Simulation summary

Formula & Space group & Method & Mean K Bader volume [Å³] & Mean Mg Bader volume [Å³] & Mean Hf Bader volume [Å³] & Mean Se Bader volume [Å³] \\
\hline
monoclinic HfK$_2$MgSe$_4$ & P2/m, no. 10 & r²SCAN+rVV10 & 20.8 & 6.2 & 13.5 & 35.9 \\